α-quartz SiO2, O vacancy complexed with a substitutional Hf impurity at the Si site, charge -1, spin 1/2, about C1 symmetry, nucleus: O with 2 Si at 1.59 to 1.68 Å, 3.87 Å from the atom with the most spin by HSE (remark: a lower, rearranged state exists) -> ¹⁷O A_iso -9.35 MHz, ¹⁷O axial hyperfine parameter b with A∥ = a + 2b -2.63 MHz, ¹⁷O quadrupole coupling constant -4.87 MHz, EFG asymmetry (Vxx − Vyy)/Vzz 0.35, Voronoi spin population of the atom 0.023 electrons, l = 0 projected spin population in the atom's PAW sphere 0.001 electrons
monoclinic HfO2 (space group P21/c), La on Hf's site, charge 0, spin 1/2, about C1 symmetry, nucleus: O with 3 Hf at 2.05 to 2.14 Å, 4.93 Å from the atom with the most spin by HSE -> ¹⁷O A_iso -2.20 MHz, ¹⁷O axial hyperfine parameter b with A∥ = a + 2b -2.60 MHz, ¹⁷O quadrupole coupling constant 0.80 MHz, EFG asymmetry (Vxx − Vyy)/Vzz 0.83, Voronoi spin population of the atom 0.014 electrons, spin-up minus spin-down p occupation in the atom's PAW sphere 0.012 electrons